Simulation summary

When Mn2Co4ZnIn intermetallic (space group #123) is calculated with LDA, the mixing enthalpy with respect to Fm-3m MnCo2Zn and Fm-3m MnCo2In is 13.90 meV atom⁻¹.